Calculated properties

chalcopyrite magnesium silicon arsenide, neutral antisite magnesium on the silicon sublattice, 32 atoms/cell
functional: SCAN
remark: doubtful
net spin magnetization integrated over the cell: 1.907 μ_B

cerium trialuminide(111) (#221), 5.0 Å thick
functional: r2SCAN meta-GGA
workfunction: 3.22 eV